In experiments on BN (phase not stated), the density is 2.27 g/cm³ (theoretical density) and the cohesive energy is 1299 kJ/mol, or 6.732 eV per atom (heats of formation).
Task: estimate the DFT (r2SCAN) result for BN [P42/mmc].
Answer: ρ_calc 1.72 g cm⁻³, atomisation energy per atom 5.42 eV per atom and electronic density of states at the Fermi level N(EF) 0.173 per eV per atom

Task: estimate the r2SCAN with independent particles and HSEsol's gap, at long wavelengths result for ordered Hg0.5Zn0.5SiAs2 [Pc, monoclinic] (gap: own, wavelength: 1064, thickness: 500).
Answer: zero-frequency IPA refractive index n(0) 3.38 and IPA birefringence Δn(0) in the static limit 0.054

Q: What does DFT (r2SCAN) give for LiK8Te [R3m, rhombohedral] (remark: the magnetic order is undecided)?
A: The maximum local magnetic moment is 0.02 μ_B, the magnetization is 0.01 T and the Fermi-level spin polarization magnitude is 1 %.

Task: estimate the G0W0@r2SCAN, before the exciton result for AlZnAsTe [Pmn2_1, orthorhombic].
Answer: computed G0W0 band gap without excitonic effects 2.59 eV

Q: What does hybrid DFT (HSE06) give for BiMgVO5 [P21/c] (temperature: 300)?
A: The lattice thermal cond. κ_latt ∥ c (T = 300 K, HSE06, Boltzmann eq.) is 2.73 W/m·K.

Q: What does hybrid DFT (HSE06) give for AlGeAs [P3m1, trigonal] (temperature: 300)?
A: The lattice thermal cond. κ_latt ∥ c (T = 300 K, HSE06, Boltzmann eq.) is 37.19 W/m·K.

Task: estimate the r2SCAN+rVV10 result for Sn2HgSe3 [R3m, rhombohedral].
Answer: mean atomic volume 28.1 Å³/atom

Q: What does DFT (r2SCAN) give for LuScPdB3C3Bi (0001) [R3, rhombohedral]?
A: The E_surf is 1.49 J m⁻².

Q: What does Boltzmann transport at a constant relaxation time (r2SCAN's bands fitted to HSE06's, with spin-orbit coupling) give for AgCuHgSnTe4 [I-4]?
A: The Fermi surface complexity factor at 300 K for a hole concentration of 10²⁰ cm⁻³ is 1.6.

Q: What does r2SCAN+U give for Nb2Ta2Cu2O11 [C2/c, monoclinic]?
A: The mean atomic volume is 12.4 Å³/atom.

Q: What does r2SCANh give for LaSbS3 [P21/m]?
A: The high-frequency dielectric constant ε∞ is 7.68, the lowest optical phonon frequency at Γ is -58 cm-1 and the maximum phonon frequency ω_max at Γ (with NAC) is 386 cm-1.

Q: What does r2SCAN+rVV10 give for ScOBr [Pmmn]?
A: The ρ_calc is 3.87 g cm⁻³, the energy above the lowest-energy combination of other phases is -35 meV atom⁻¹ and the atomisation energy per atom is 5.93 eV per atom.

Q: What does Boltzmann equation in PET-MAD, on a structure that the potential relaxed and DFT didn't give for Cu4TiSe4 [R3m] (temperature: 300)?
A: The average lattice thermal conductivity at 300 K from the Boltzmann transport equation with a machine-learned potential is 1.49 W/m·K, the maximum directional lattice thermal conductivity κ_lat at T = 300 K (BTE with MLIP force constants) is 1.66 W/m·K, the κL along the lowest-κ direction at 300 K (MLIP, BTE) is 1.17 W/m·K, the max-to-min anisotropy ratio of the phonon thermal conductivity at 300 K from BTE calculations with a machine-learned force field is 1.42, the directionally averaged lattice thermal conductivity κL of the isotopically pure crystal at 300 K from the phonon BTE with an ML potential is 1.51 W/m·K and the mean frequency-normalised phonon linewidth at 300 K from MLIP-based Boltzmann transport is 4.84 %.

Task: estimate the r2SCAN+rVV10 result for La4Bi2O3 [P42/nnm] (remark: the magnetic order is undecided).
Answer: net spin moment 0.08 μ_B/atom

Task: estimate the r2SCAN, from the Fermi surface result for In3S4 [C2/m, monoclinic].
Answer: mean plasma energy ħω_p 3.37 eV

Task: estimate the r2SCAN+U result for Nb6Mn3O11 [P-3m1, trigonal].
Answer: ρ_calc 6.08 g cm⁻³ and energy above the lowest-energy combination of other phases -39 meV atom⁻¹